Calculated properties

[rev-vdW-DF2] triclinic AlFH2O2 (space group No. 2): total magnetic moment per atom = 0.00 μB per atom
[r²SCAN+rVV10] α-beryllium bromide: heat of formation = -1.14 eV/atom [experiment: formation enthalpy = -88.4 kcal/mol (298 K)]